Simulation summary

the reaction Al(CH3)(Cp)* → Al(Cp)* + CH3* on Al/Cu-terminated η2-CuAl(001) (axes b < c < a) by rev-vdW-DF2 -> d_TS(Al-C), breaking bond 2.58 angstrom, magnitude of the imaginary vibrational wavenumber at the saddle point, slab kept rigid 61 cm⁻¹, net adsorbate charge at the transition state from Bader analysis -0.69 e, change in forward activation energy on including zero-point energy 0.03 eV
the reaction Al(C2H5)* → Al* + C2H5* on Al/Cu-terminated θ-CuAl2(101) by rev-vdW-DF2 -> d_TS(Al-C), breaking bond 2.34 angstrom, magnitude of the imaginary vibrational wavenumber at the saddle point, slab kept rigid 84 cm⁻¹, net adsorbate charge at the transition state from Bader analysis -0.32 e, change in forward activation energy on including zero-point energy -0.04 eV
reaction Al(CH3)2Cl* → Al(CH3)Cl* + CH3* on Al-terminated RuAl(100) precovered with 2.5 acac per nm², 1.61 nm² cell, acac: acetylacetonate by rev-vdW-DF2 (remark: the saddle has no imaginary mode on a rigid slab) -> d_TS(Al-C), breaking bond 2.59 angstrom, net adsorbate charge at the transition state from Bader analysis -0.47 e, change in forward activation energy on including zero-point energy 0.01 eV
the reaction Al(CH3)2Cl* → Al(CH3)Cl* + CH3* on Al/Sc-terminated Al3Sc(111) precovered with 5.2 I per nm², 1.16 nm² cell by rev-vdW-DF2 (remark: the layer rearranges into a higher form than its reference, and a lower one may exist) -> d_TS(Al-C), breaking bond 2.99 angstrom, magnitude of the imaginary vibrational wavenumber at the saddle point, slab kept rigid 79 cm⁻¹, net adsorbate charge at the transition state from Bader analysis -0.98 e, change in forward activation energy on including zero-point energy -0.01 eV
reaction Al(CH3)3* → Al(CH3)2* + CH3* on Al-terminated γ-TiAl(110) precovered with 6.6 I per nm², supercell area of 1.37 nm² by rev-vdW-DF2 (remark: the saddle has no imaginary mode on a rigid slab; the surface itself rearranges; the layer rearranges into a higher form than its reference, and a lower one may exist; may include a further rebuilding of the surface; getting through the layer probably has a higher barrier) -> d_TS(Al-C), breaking bond 2.56 angstrom, net adsorbate charge at the transition state from Bader analysis -1.07 e, change in forward activation energy on including zero-point energy 0.05 eV
Al(CH3)2Cl* → Al(CH3)Cl* + CH3* on Al-terminated Al3Ta(110) with 17.2 preadsorbed Al atoms/nm², supercell area of 1.4 nm² by rev-vdW-DF2 -> d_TS(Al-C), breaking bond 2.54 angstrom, magnitude of the imaginary vibrational wavenumber at the saddle point, slab kept rigid 94 cm⁻¹, net adsorbate charge at the transition state from Bader analysis -1.00 e, change in forward activation energy on including zero-point energy -0.01 eV